Computed values

| compound | method | remark | result |
|---|---|---|---|
| P (010) on a NiCl2 (0001) substrate | r2SCAN+rVV10 with HSE06 band edges | - | valence offset (film less substrate) 3.01 eV; conduction offset (film less substrate) -0.836 eV |
| β-In0.25Ga1.75O3–β-Al0.75In0.5Ga0.75O3 heterointerface grown on β-In0.25Ga1.75O3(010) | a dielectric-dependent hybrid+SOC | this method failed a lab check: barrier for holes | hole barrier from the first layer into the second -0.0431 eV |
| GaAs0.5Sb0.5/AlAs0.5625Sb0.4375 on InP(001) | HSE06+SOC | - | electron barrier from the first layer into the second 0.313 eV; hole barrier from the first layer into the second 0.498 eV; calculated first layer's gap 0.741 eV; calculated second layer's gap 1.55 eV |
| Cu2MgSiS4 (110) on a TbNiSb (100) substrate | r2SCAN+rVV10 with HSE06 band edges | 4f levels left out | valence offset (film less substrate) -1.66 eV; conduction offset (film less substrate) 1.00 eV |
| R-3m RbHoSe2(0001) on R-3m NaInSe2(01-12), fit 2 | r2SCAN+rVV10 | - | work of separation 0.352 J/m²; shortest distance across 3.56 Å; interface dipole -3.12 eV |
| PrBr3 (10-10) on a TlSbTe2 (0001) substrate | r2SCAN+rVV10 with HSE06 band edges | 4f levels left out | valence offset (film less substrate) -3.87 eV; conduction offset (film less substrate) 0.331 eV |
| SrHfO3 (001) (orthorhombic perovskite structure) covered by Pb (001) | r2SCAN+rVV10 | this method failed a lab check: a work of adhesion's change between two substrates | work of separation 0.520 J/m²; work of adhesion (at most twice the metal's surface energy) 0.524 J/m²; contact angle 82.9 degrees |
| P63/mmc Mg(0001) on 6H SiC(0001)B | r2SCAN+rVV10 | - | shortest distance across 2.39 Å; interface dipole -1.40 eV |